Simulation summary

zinc-blende GaAs in F-43m, no. 216, Cl_As, charge state 0; DFT (r2SCAN) (remark: such values missed their lab check; one k-point can split like atoms by about 0.3 eV); initial-state As 3d binding-energy shift from the perfect crystal (mean over 4 atoms 3.5 Å from the defect's centre) 0.05 eV; initial-state As 3d binding-energy shift from the perfect crystal (mean over 2 atoms 3.8 Å from the defect's centre) -0.05 eV; initial-state As 3d binding-energy shift from the perfect crystal (mean over 2 atoms 4.1 Å from the defect's centre) 0.15 eV; initial-state As 3d binding-energy shift from the perfect crystal (mean over 2 atoms 4.8 Å from the defect's centre) -0.11 eV